Computed values

When an O vacancy occupied by two H atoms in amorphous InGaZnO4 with a cooling rate of 270 K ps⁻¹ is calculated with HSE06 (relaxed in HSE06) (remark: a learned potential made the glass; not checked against measurements), the standard deviation among sites of the lowest barrier to a single H jump between cations, q = 0 is 0.66 eV and the site-to-site standard deviation of the lowest single-hop barrier from two metal-bound H atoms to one metal-bound H and a hydroxyl group in charge state 0 is 0.36 eV.